Calculated properties

Crystal, Symmetry, System, Functional, Lowest zone-center optical phonon frequency (negative if imaginary) [cm^-1]
tetragonal La2 Mg1 N1 Zn1, P4/mmm, P = 4.5 GPa, DFT-LDA, 47.29
orthorhombic In3 Pd1 Pt2 Zn3 Zr3, Imm2, P = 10 GPa, PET-OMAD-S (machine-learned potential), 18.09